Computed values

BaRh₂Cu in R3m / r2SCAN / modulus of rigidity: 30 GPa / E: 79 GPa
Ti₂Al in P6₃/mmc, (21-30) slab / r2SCAN / work function Φ: 4.15 eV
YMnFeO₅ in Pbam / derived from the RPA on the spins' coupling (on r2SCAN+U's orbitals) / E_FM − E_AFM for the lowest antiparallel configuration (RPA): 61 meV per magnetic atom
TlDySe₂ in R-3m / HSE06 (remark: 4f levels left out) / theoretical E_gap: 1.78 eV
AgAlSnTe4 in I-4 / G₀W₀@r2SCAN (with r2SCAN's spin-orbit coupling added) / theoretical G0W0+SOC direct band gap: 1.51 eV / lowest direct bandgap relative to the fundamental bandgap (one-shot GW with spin-orbit interaction): 0.21 eV
CuBeGaSe₃ in Cm, (51-2) slab / r2SCAN+rVV10 / surface formation energy: 0.61 J/m^2
K₂NaCl₃ in P-3m1, (10-11) slab / r2SCAN / surface formation energy: 0.26 J/m^2
CaGeN in P4/nmm / r2SCAN / net magnetization: 0.00 μB per atom